Simulation summary

| Crystal | System | Theory | Remark | Fermi level above the amorphous Si3N4 VBM at which charge states +1 and -1 have equal formation energy [eV] |
|---|---|---|---|---|
| Si dangling bond (backed by three N) near the interface of SiO2 on Si3N4 | 6.8 Å into the amorphous Si3N4 from interface 1 | HSE | one site in one model; the glass itself may hold the carrier; this method missed its lab check | 3.46 |